DFT results

compound & symmetry & functional & electronic contribution to the dielectric constant & lowest optical phonon frequency at Γ [cm-1] & wavenumber of the highest vibrational mode at the Brillouin zone center with TO–LO splitting [cm-1] \\
\hline
PbTi$_3$O$_7$ & P2$_1$/m, #11 & HSE06 & 5.35 & 51 & 931 \\